Compound; Symmetry; Case; Theory; Remark; Work function φ [eV]
Mn2SbPSe6; R3; sheet, 2 layers; DFT (LDA); doubtful; 4.69
hexagonal tantalum silicide TaSi; P63/mmc; (0001) facet, film thickness 9.8 Å; DFT-PBE; -; 4.69